## HfZrN2 in P-6m2, -2.4% biaxial strain in the (0001) plane
DFT-PBEsol results
theoretical band gap Eg: 0.00 eV

## InGaSeTe in C2
HSE06@PBE results
theoretical band gap Eg: 0.90 eV

## 1T-HfS2 in P-3m1
HSE06@PBE results
theoretical band gap Eg: 1.73 eV
experimental value: band gap 2.0 eV (indirect)

## Y2InGaO6 in R3, on the lattice of Sc2InGaO6
GW (G₀W₀@PBE) results
theoretical band gap Eg: 5.14 eV

## CSi7 in Amm2, +1% uniaxial strain along [010]
DFT-PBEsol results
theoretical band gap Eg: 0.00 eV

## GeS2 in P4_2/nmc, -4.5% biaxial strain in the (001) plane, other dimensions held
GW (G₀W₀@PBE) results
theoretical band gap Eg: 2.48 eV
experimental value: unstrained GeS2 (phase not stated): band gap 3.4 eV

## half-Heusler ScPtSb in F-43m
DFT-HSE06 results
theoretical band gap Eg: 1.00 eV

## BC8 Ge, at 4 GPa
DFT (LDA) results
theoretical band gap Eg: 0.00 eV

## ScPb2SbO6 in P4/mmm, -2% uniaxial strain along [110]
optB88-vdW results
theoretical band gap Eg: 2.15 eV

## SnSi11 in P-4m2, +3% biaxial strain in the (001) plane, other dimensions held
DFT-HSE06 results
theoretical band gap Eg: 0.84 eV

## TlAlPAs in R3m
PBEsol+D3(BJ) results
theoretical band gap Eg: 0.33 eV

## Pb4SSe3 in P4/mmm
revPBE results
theoretical band gap Eg: 0.24 eV

## YBaCuRuO5 in P4mm
LDA+U results
theoretical band gap Eg: 0.00 eV

## Sc4InN5 in I4/mmm, +1.5% biaxial strain in the (001) plane
PBEsol0 results
theoretical band gap Eg: 1.92 eV

## In2HfSiO7 in Cm
HSE06@PBE results
theoretical band gap Eg: 4.40 eV

## PtPdSi4 in R-3m, +3% shear strain between [1-100] and [0001]
DFT-PBE results
theoretical band gap Eg: 0.00 eV

## Ga4Se3S in P3m1
HSE06@PBE results
theoretical band gap Eg: 1.68 eV

## TlGaSeTe in C2, +2.25% shear strain between [100] and [010]
PBE0@PBE results
remark: doubtful: the k-points may have missed a band edge, or a crossing of bands
theoretical band gap Eg: 1.23 eV

## CdMg4S4Te in R3m, +2% biaxial strain in the (0001) plane
PBE+D3(BJ) results
theoretical band gap Eg: 0.85 eV

## ZrGe3O8 in C222, +0.5% biaxial strain in the (001) plane
HSE06@PBE results
theoretical band gap Eg: 3.86 eV

## AgNiAu2 in Pmm2, at 16 GPa
DFT-PBEsol results
theoretical band gap Eg: 0.00 eV

## CdI2, sheet, +1.5% biaxial strain in its plane
DFT-HSE06 results
theoretical band gap Eg: 3.58 eV

## BaFe2TiO6 in P4/mmm, on the lattice of BaFe2ZrO6
DFT-PBEsol results
remark: doubtful
theoretical band gap Eg: 0.00 eV

## Cu2ZnGeSe4 in I-42m, on the lattice of Cu2ZnGeS4
vdW-DF2 results
theoretical band gap Eg: 0.40 eV
experimental value: unstrained Cu2ZnGeSe4 (tetragonal): band gap 1.63 eV